Simulation summary

| compound | system | functional | remark | molecular adsorption energy, E(surface + molecule) − E(surface) − E(molecule) [eV] |
|---|---|---|---|---|
| amorphous SiO2 film surface with an areal OH density of 4.1/nm² | octylphosphonic acid adsorbed, 2.90 nm² cell | r2SCAN+rVV10 | not checked against measurements; one patch of a glass that a learned potential made; the slab has a lower form | -1.79 |
| clean W(110) surface | MoO2Cl2 adsorbed on a full inhibitor layer of butanal (bound by butanal → C4H7O* + ½ H2; 4.0 per nm²), less one molecule per cell,, 1.48 nm² cell | optB88-vdW//r2SCAN+rVV10 | not checked against measurements | -3.75 |
| bare Ru(0001) | HfCl4 adsorbed on a full inhibitor layer of acetylacetone (enol) (bound by Hacac → C5H7O2* + ½ H2; 2.5 per nm²), 1.57 nm² cell | r2SCAN+rVV10 | not checked against measurements | -1.33 |
| clean Mo(110) surface | MoOF4 adsorbed on a full inhibitor layer of (dimethylamino)trimethylsilane (bound by SiMe3(NMe2) → SiC5H14N* + ½ H2; 2.0 per nm²), less one molecule per cell,, 1.54 nm² cell | optB88-vdW//r2SCAN+rVV10 | not checked against measurements | -3.95 |
| amorphous Si3N4 with surface densities of 4.3 NH2 and 4.3 NH per nm² | RuO4 adsorbed on a full inhibitor layer of benzenethiol (bound by PhSH + NH2* → C6H5S* + NH3; 3.4 per nm²), less one molecule per cell,, 1.16 nm² cell | r2SCAN+rVV10 | not checked against measurements; one patch of a glass that a learned potential made; the slab has a lower form | -0.58 |
| amorphous HfO2 with 6.7 OH per nm² | MoCl5 adsorbed on a full inhibitor layer of bis(dimethylamino)dimethylsilane (bound by SiMe2(NMe2)2 + H* → SiC4H12N* + C2H7N; 1.7 per nm²), 1.19 nm² cell | r2SCAN+rVV10 | not checked against measurements; one patch of a glass that a learned potential made | -0.79 |
| bare (100) face of TiN | (3-aminopropyl)triethoxysilane adsorbed, 1.16 nm² cell | RPBE//r2SCAN+rVV10 | not checked against measurements; crowded by its periodic images | 0.69 |
| amorphous Al2O3 with 7.2 OH per nm² | HfCl4 adsorbed, 1.11 nm² cell | rev-vdW-DF2//r2SCAN+rVV10 | not checked against measurements; includes a surface proton's move; one patch of a glass that a learned potential made; the slab has a lower form | -2.15 |